Simulation summary

compound  space group  case  theory  remark  result
Hf3TiTe8  -  Bi substituting for Te (next to 3 Hf) in a sheet, 1 in 24  HSE06  -  computed energy of the lowest unoccupied state relative to the highest occupied state 0.000 eV
CsRbPdSe2  C2/m  -  PBEsol  -  vL (polycrystal) 2.914 km/s; aggregate shear-wave velocity VS 1.514 km/s; θD^el 162.3 K
Li2IrCl6  R-3  sheet, 2 layers  optB86b-vdW  -  computed band gap Eg 0.00 eV
zirconium manganese germanide (ZrMnGe)  Pnma, #62  (010) face, film thickness 7.4 Å  r2SCAN  doubtful  E_vac − EF 4.11 eV
ThCr2Si2-type BaRu2As2  I4/mmm  Cr substituting for Ru, 25% Cr  PBEsol  -  DOS near EF (about ±0.4 eV) 0.685 states/eV per atom; spin polarization near the Fermi level -28.94 %; cell spin magnetic moment 2.13 Bohr magnetons; maximum spin magnetic moment on a single atom 2.190 Bohr magnetons
indium selenide (In3Se4)  R-3m, #166  P on the Se site (PSe) (3-fold site), site fraction 1/16  r²SCAN+D3(BJ)  -  lattice parameter a 4.001 Å; unit-cell edge length c 38.07 Å; ⟨dNN⟩ (dopant site, 3-fold coordination) 2.499 Å; lattice volume change on a per-atom basis -0.267 %
calcium magnesium sulfide (CaMg2S3)  P-3m1, #164  (11-20) face, film thickness 9.4 Å  N12  -  computed band gap Eg 2.13 eV
Hf-Pt-In compound Hf6PtIn2  P-62m, #189  neutral antisite Hf on the In sublattice (HfIn), supercell of 27 atoms  HSE06  -  DOS near EF (about ±0.4 eV) 0.628 states/eV per atom